Computed values

crystal  case  functional  remark  bond distance of the new C–Zr bond in the final state [angstrom]
F-terminated m-ZrO₂(1̄11) (18.0 F nm⁻²)  ligand transfer F* + AlCl(CH3)2 → CH3* + AlFCl(CH3), which hands CH3 to a top Zr atom (originally bonded to 5 F and 3 O; already with 1 CH3 in place of as many F), surface area of 1.33 nm² per cell  r2SCAN+rVV10  the starting surface has a lower form; the surface is metastable, as it has a lower form  2.67